Computed values

At the DFT-PBEsol level, the (100) surface of Au6In2Sn (C2/m) (4.3 Å film) shows a calculated VBM–CBM gap of 0.0 eV.
At the DFT-HSE06 level, ZnCsAs (P-6m2) shows a calculated VBM–CBM gap of 1.0 eV.